First-principles data

We ran PBEsol (partly with r2SCAN force constants) + T-matrix and Boltzmann transport on La_Si in β-silicon nitride (q = -1, La relaxed off-site to a vacancy–interstitial-like geometry, no electron–phonon scattering, defect density 1e20 cm⁻³) (remark: the same calculation in r2SCAN missed its lab check on dopants that give free carriers; the defect's scattering is probably a little low; this method makes the pure crystal's conductivity far too high) and found that its mean phonon-defect scattering rate τ⁻¹ at 2 THz from the force-constant perturbation V_K alone is 3.3 ns⁻¹, its mean phonon-defect scattering rate τ⁻¹ at 3 THz from the force-constant perturbation V_K alone is 34 ns⁻¹, its mean phonon-defect scattering rate τ⁻¹ at 4 THz from the force-constant perturbation V_K alone is 110 ns⁻¹, its mean phonon-defect scattering rate τ⁻¹ at 6 THz from the force-constant perturbation V_K alone is 200 ns⁻¹, its mean phonon-defect scattering rate τ⁻¹ at 8 THz from the force-constant perturbation V_K alone is 240 ns⁻¹ and its mean phonon-defect scattering rate τ⁻¹ at 12 THz from the force-constant perturbation V_K alone is 200 ns⁻¹. When O_i in zinc-blende aluminum phosphide in F-43m (neutral charge state, defect density 1×10²⁰ cm⁻³) is calculated with r2SCAN + T-matrix and Boltzmann transport (remark: this method missed its lab check; rough, as an atom is too loosely held to be harmonic; its structure depends on the supercell's size), the mean phonon-defect scattering rate τ⁻¹ at 1 THz from the force-constant perturbation V_K alone is 5.4 ns⁻¹, the mean phonon-defect scattering rate τ⁻¹ at 1.5 THz from the force-constant perturbation V_K alone is 1.6 ns⁻¹, the mean phonon-defect scattering rate τ⁻¹ at 2 THz from the force-constant perturbation V_K alone is 9.1 ns⁻¹, the mean phonon-defect scattering rate τ⁻¹ at 3 THz from the force-constant perturbation V_K alone is 39 ns⁻¹, the mean phonon-defect scattering rate τ⁻¹ at 4 THz from the force-constant perturbation V_K alone is 68 ns⁻¹ and the mean phonon-defect scattering rate τ⁻¹ at 6 THz from the force-constant perturbation V_K alone is 41 ns⁻¹. We ran HSE06 (partly with r2SCAN force constants) + T-matrix and Boltzmann transport on O on N's site in wurtzite AlN in P63mc (charge -1, O relaxed off the site, no free-carrier scattering, 1e20 defects/cm³) (remark: the same calculation in r2SCAN missed its lab check on dopants that give free carriers; the defect's scattering is probably a little low) and found that its mean phonon-defect scattering rate τ⁻¹ at 2 THz from the force-constant perturbation V_K alone is 92 ns⁻¹, its mean phonon-defect scattering rate τ⁻¹ at 3 THz from the force-constant perturbation V_K alone is 44 ns⁻¹, its mean phonon-defect scattering rate τ⁻¹ at 4 THz from the force-constant perturbation V_K alone is 29 ns⁻¹, its mean phonon-defect scattering rate τ⁻¹ at 6 THz from the force-constant perturbation V_K alone is 120 ns⁻¹, its mean phonon-defect scattering rate τ⁻¹ at 8 THz from the force-constant perturbation V_K alone is 110 ns⁻¹ and its mean phonon-defect scattering rate τ⁻¹ at 12 THz from the force-constant perturbation V_K alone is 120 ns⁻¹. We ran HSE06 (partly with r2SCAN force constants) + T-matrix and Boltzmann transport on O on As's site in zinc-blende GaAs in F-43m (charge +1, no free-carrier scattering, 1e20 defects/cm³) (remark: the same calculation in r2SCAN missed its lab check on dopants that give free carriers; the defect's scattering is probably a little low) and found that its mean phonon-defect scattering rate τ⁻¹ at 0.5 THz from the force-constant perturbation V_K alone is 0.070 ns⁻¹, its mean phonon-defect scattering rate τ⁻¹ at 1 THz from the force-constant perturbation V_K alone is 1.7 ns⁻¹, its mean phonon-defect scattering rate τ⁻¹ at 1.5 THz from the force-constant perturbation V_K alone is 21 ns⁻¹, its mean phonon-defect scattering rate τ⁻¹ at 2 THz from the force-constant perturbation V_K alone is 52 ns⁻¹, its mean phonon-defect scattering rate τ⁻¹ at 3 THz from the force-constant perturbation V_K alone is 76 ns⁻¹ and its mean phonon-defect scattering rate τ⁻¹ at 4 THz from the force-constant perturbation V_K alone is 48 ns⁻¹.